DFT results

According to MACE-MPA-0 (machine-learned potential), NaTlSSe [#24] (remark: doubtful: it relaxed to a cell whose proportions differ from the given one's by over 8%) has a lowest optical phonon at the zone centre (negative if imaginary) of 47.32 cm⁻¹.
At the DFT-PBEsol level, ordered AlP₀.₅As₀.₅ [#31] shows a transverse speed of sound in a polycrystal of 3.723 km/s and an elastic Debye temperature of 443.0 K.
At the MACE-MPA-0 (machine-learned potential) level, Ti₂NP [#160] shows a shear modulus (Hill average) of 112.3 GPa, a Young's modulus (Hill average) of 286.6 GPa, an elastic constant C11 of 322.4 GPa, an elastic constant C12 of 134.8 GPa, an elastic constant C13 of 162.4 GPa and an elastic constant C33 of 365.6 GPa.
At the DFT-r2SCAN level, Ba₂CuNiGe₆ [#38] shows a density of states within about 0.2 eV of the Fermi level of 0.315 states/eV per atom.
At the AM05 level, Ta2W3Mo4 [P-3m1] shows a volume of 15.7 Å³/atom.
According to MACE-MPA-0 (machine-learned potential), TaV₅Rh₂ [#115] (remark: without LO-TO splitting) has a top optical phonon of 250 cm-1.
At the r²SCAN+rVV10 level, Ti₃Ni₂Au₃ [#189] shows a volume of 15.0 Å³/atom.
According to SevenNet-l3i5+D3(BJ) (machine-learned potential), CdMg3S3Se [Pmm2] has a lowest optical phonon at the zone centre (negative if imaginary) of 48.70 cm⁻¹.
At the HSE12 level, FeTaSe₃ [#11] (remark: not the ground state) shows a theoretical band gap of 0.00 eV.
At the DFT-PBEsol level, HgBe₇S₅Se₃ [#156] shows a lowest optical phonon at the zone centre (negative if imaginary) of 27.96 cm⁻¹.
At the DFT-HSE06 level, SrThF₆ [#225] shows a mean electron mass of 0.66 m_e.
According to DFT-r2SCAN, TiMoCu₆ [#123] has a density of states within about 0.2 eV of the Fermi level of 0.526 states/eV per atom.
At the DFT-HSE06 level, CaPdO₃ [#182] shows a volume of 13.6 Å³/atom.
According to rVV10, ThOHF [#166] has an elastic constant C13 of 17.76 GPa, an elastic constant C33 of 53.65 GPa, an elastic constant C44 of 4.32 GPa and a Poisson's ratio (Hill average) of 0.352.
According to DFT (LDA), NbGe₂ [#139] (remark: without LO-TO splitting) has a top optical phonon of 222 cm-1.
According to LC-ωPBE, Ba2LuFeO6 [Fm-3m] (remark: not the ground state) has a theoretical band gap of 7.30 eV.